According to r2SCAN on HSE06 geometries, a technetium dopant on a gallium site in GaN (charge +2, spin 1, about C3v symmetry, nucleus: Ga with 4 N at 1.92 to 2.02 Å, 3.24 Å from the atom with the most spin, mean of 6 alike) (remark: the isotropic part lacks core polarization; in a test radical the isotropic part was over 25% off the all-electron value) has an isotropic ⁶⁹Ga hyperfine coupling a of 34.0 MHz and an axial ⁶⁹Ga hyperfine coupling b (A∥ = a + 2b) of 3.26 MHz.